Calculated properties

According to PET-OMat-S (machine-learned potential), CaLa₅S₈ (I4̄, no. 82) has an elastic modulus C44 of 26.50 GPa, a VRH Poisson's ratio of 0.296, an aggregate compressional wave velocity VP of 4.695 km s⁻¹, a polycrystalline shear wave velocity of 2.526 km s⁻¹ and an elastic Debye temperature θD of 292.3 K.
According to MACE-MPA-0 (machine-learned potential), In4BAs4Sb (R3m) has an elastic modulus C44 of 17.78 GPa, a VRH Poisson's ratio of 0.346, an estimated Vickers hardness (empirical correlation) of 2.887 GPa, an aggregate compressional wave velocity VP of 3.906 km s⁻¹, a polycrystalline shear wave velocity of 1.896 km s⁻¹ and an elastic Debye temperature θD of 209.3 K.
According to SevenNet-l3i5 (machine-learned potential), HfAg (P4/nmm) has an elastic modulus C44 of 56.94 GPa, a VRH Poisson's ratio of 0.367, an aggregate compressional wave velocity VP of 3.626 km s⁻¹, a polycrystalline shear wave velocity of 1.662 km s⁻¹ and an elastic Debye temperature θD of 206.3 K.
According to PET-OMat-S (machine-learned potential), MgZnSi (P6₃/mmc, no. 194) has an elastic modulus C44 of 23.76 GPa, a VRH Poisson's ratio of 0.264, an aggregate compressional wave velocity VP of 5.474 km s⁻¹, a polycrystalline shear wave velocity of 3.098 km s⁻¹ and an elastic Debye temperature θD of 391.7 K.
At the EAM (force field) level, Ni₄Ag₅ (I4/mmm, no. 139) shows an elastic modulus C44 of 57.00 GPa, a VRH Poisson's ratio of 0.356, an aggregate compressional wave velocity VP of 4.161 km s⁻¹, a polycrystalline shear wave velocity of 1.968 km s⁻¹ and an elastic Debye temperature θD of 268.1 K.
At the MACE-MPA-0 (machine-learned potential) level, Pt₅Sn₂ (P4/mmm, no. 123) shows an elastic modulus C44 of 49.46 GPa, a VRH Poisson's ratio of 0.367, an aggregate compressional wave velocity VP of 3.709 km s⁻¹, a polycrystalline shear wave velocity of 1.698 km s⁻¹ and an elastic Debye temperature θD of 217.3 K.
At the SevenNet-l3i5 (machine-learned potential) level, GaAl4P2As3 (R3m) shows an elastic modulus C44 of 30.00 GPa, a VRH Poisson's ratio of 0.291, an estimated Vickers hardness (empirical correlation) of 5.219 GPa, an aggregate compressional wave velocity VP of 5.837 km s⁻¹, a polycrystalline shear wave velocity of 3.167 km s⁻¹ and an elastic Debye temperature θD of 373.3 K.
At the MACE-MPA-0 (machine-learned potential) level, WAu₂ (P6/mmm, no. 191) shows an elastic modulus C44 of 41.76 GPa, a VRH Poisson's ratio of 0.363, an aggregate compressional wave velocity VP of 3.961 km s⁻¹, a polycrystalline shear wave velocity of 1.835 km s⁻¹ and an elastic Debye temperature θD of 240.9 K.
At the Stillinger-Weber (force field) level, Cd₅Hg₂Te₇ (R3m, no. 160) shows an elastic modulus C44 of 16.50 GPa, a VRH Poisson's ratio of 0.312, an aggregate compressional wave velocity VP of 3.208 km s⁻¹, a polycrystalline shear wave velocity of 1.676 km s⁻¹ and an elastic Debye temperature θD of 172.5 K.
At the PET-MAD-S 1.6 (machine-learned potential) level, NaAuTe (P63/mmc) shows an elastic modulus C44 of 5.16 GPa, a VRH Poisson's ratio of 0.352, an aggregate compressional wave velocity VP of 2.641 km s⁻¹, a polycrystalline shear wave velocity of 1.261 km s⁻¹ and an elastic Debye temperature θD of 141.1 K.
According to Stillinger-Weber (force field), Zn₅HgSe₃Te₃ (P3m1, no. 156) has an elastic modulus C44 of 21.31 GPa, a VRH Poisson's ratio of 0.327, an aggregate compressional wave velocity VP of 4.066 km s⁻¹, a polycrystalline shear wave velocity of 2.062 km s⁻¹ and an elastic Debye temperature θD of 231.3 K.
At the MACE-MPA-0+D3(BJ) (machine-learned potential) level, PbBi₂HfO₆ (R3, no. 146) shows an elastic modulus C44 of 27.92 GPa, a VRH Poisson's ratio of 0.406, an aggregate compressional wave velocity VP of 3.290 km s⁻¹, a polycrystalline shear wave velocity of 1.312 km s⁻¹ and an elastic Debye temperature θD of 176.6 K.
At the DFT-r2SCAN level, W5Mo3 (P4/mmm) shows an elastic modulus C44 of 136.2 GPa, a VRH Poisson's ratio of 0.285, an aggregate compressional wave velocity VP of 5.643 km s⁻¹, a polycrystalline shear wave velocity of 3.093 km s⁻¹ and an elastic Debye temperature θD of 409.1 K.
According to SevenNet-0 (machine-learned potential), LuInPbCl₆ (P312, no. 149) has an elastic modulus C44 of 5.58 GPa, a VRH Poisson's ratio of 0.391, an aggregate compressional wave velocity VP of 2.423 km s⁻¹, a polycrystalline shear wave velocity of 1.024 km s⁻¹ and an elastic Debye temperature θD of 106.2 K.
At the optB88-vdW level, SiSe₂ (P3̄m1, no. 164) (lattice parameters set to SiS₂ values) shows an elastic modulus C44 of 21.61 GPa and a VRH Poisson's ratio of 0.300.
At the MACE-MPA-0 (machine-learned potential) level, Ti2TlN (R3m) shows an elastic modulus C44 of 49.20 GPa, a VRH Poisson's ratio of 0.284, an aggregate compressional wave velocity VP of 5.234 km s⁻¹, a polycrystalline shear wave velocity of 2.872 km s⁻¹ and an elastic Debye temperature θD of 387.1 K.
According to PET-OMat-S (machine-learned potential), Sn₆SSe₄Te (P3m1, no. 156) has an elastic modulus C44 of 13.02 GPa, a VRH Poisson's ratio of 0.336, an aggregate compressional wave velocity VP of 2.870 km s⁻¹, a polycrystalline shear wave velocity of 1.427 km s⁻¹ and an elastic Debye temperature θD of 156.5 K.
According to PET-OMat-S (machine-learned potential), K₄PtP₂ (R3̄m, no. 166) has an elastic modulus C44 of 5.45 GPa, a VRH Poisson's ratio of 0.302, an aggregate compressional wave velocity VP of 3.103 km s⁻¹, a polycrystalline shear wave velocity of 1.652 km s⁻¹ and an elastic Debye temperature θD of 168.6 K.
At the PET-OMat-S (machine-learned potential) level, NiCo₃Ge₃Si (R3, no. 146) shows an elastic modulus C44 of 62.24 GPa, a VRH Poisson's ratio of 0.305, an aggregate compressional wave velocity VP of 5.633 km s⁻¹, a polycrystalline shear wave velocity of 2.984 km s⁻¹ and an elastic Debye temperature θD of 431.6 K.
At the MACE-MPA-0 (machine-learned potential) level, Ti₄InAs₃ (P6₃/mmc, no. 194) shows an elastic modulus C44 of 86.25 GPa, a VRH Poisson's ratio of 0.273, an aggregate compressional wave velocity VP of 5.243 km s⁻¹, a polycrystalline shear wave velocity of 2.930 km s⁻¹ and an elastic Debye temperature θD of 370.1 K.
According to DFT-r2SCAN, In7PAs4Sb2 (R3m) has an elastic modulus C44 of 23.37 GPa, a VRH Poisson's ratio of 0.290, an estimated Vickers hardness (empirical correlation) of 3.949 GPa, an aggregate compressional wave velocity VP of 4.024 km s⁻¹, a polycrystalline shear wave velocity of 2.189 km s⁻¹ and an elastic Debye temperature θD of 234.1 K.
According to PET-OMat-S (machine-learned potential), Y₂Ru₃Au (R3̄m, no. 166) has an elastic modulus C44 of 61.23 GPa, a VRH Poisson's ratio of 0.361, an aggregate compressional wave velocity VP of 4.587 km s⁻¹, a polycrystalline shear wave velocity of 2.136 km s⁻¹ and an elastic Debye temperature θD of 270.9 K.
At the PET-OMat-S (machine-learned potential) level, Mg7S5Se2 (R-3m) shows an elastic modulus C44 of 46.74 GPa, a VRH Poisson's ratio of 0.222, an aggregate compressional wave velocity VP of 6.557 km s⁻¹, a polycrystalline shear wave velocity of 3.919 km s⁻¹ and an elastic Debye temperature θD of 486.6 K.
According to DFT-PBEsol, CsZn4N2As (P4/mmm) has an elastic modulus C44 of 11.58 GPa, a VRH Poisson's ratio of 0.306, an aggregate compressional wave velocity VP of 3.909 km s⁻¹, a polycrystalline shear wave velocity of 2.066 km s⁻¹ and an elastic Debye temperature θD of 266.7 K.